- c-boron nitride, Zn on the B site, charge -1: DFT (r2SCAN) Zn–N distance to the 4 nearest N neighbors 1.82 Å, longitudinal force constant ΦL(Zn–N) for the 4 N atoms nearest to Zn 18.6 eV/Å²